{"compound": "Hf₂CaSrO₆", "space_group": "P4/mmm", "method": "PBEsol", "E_f [eV/atom]": -3.41}
{"compound": "CuCNO", "space_group": "P63mc", "method": "r2SCAN", "E_f [eV/atom]": -0.19}
{"compound": "ZrSi5CGe5", "space_group": "P3m1", "method": "vdW-DF3-opt1", "remark": "doubtful: it includes the strain energy of another functional's geometry", "E_f [eV/atom]": 0.29}
{"compound": "Sn₄CdCuO₆", "space_group": "Pm", "method": "PBEsol", "remark": "doubtful", "E_f [eV/atom]": -1.09}